Simulation summary

La2Hf2O7 [P21], on the lattice of La2Ti2O7 by DFT (r2SCAN) => static permittivity 21.9; vs experiment: La2Hf2O7 (phase not stated): static permittivity = 22 (298 K, 25 nm epitaxial film on Si(001), high frequency, approximate, C-V accumulation capacitance)
strontium titanium tin oxide Sr2Ti2SnO8 [C2/m, monoclinic] by DFT-PBEsol => static permittivity 41.2
4H-germanium carbide, [0001] axis strained uniaxially by -1.5% by DFT (r2SCAN) => static permittivity 10.4
scandium gallium aluminum oxide ScGaAl2O6 [P-3m1, trigonal], cell parameters taken from ScInAl2O6 by DFT-PBEsol => static permittivity 18.0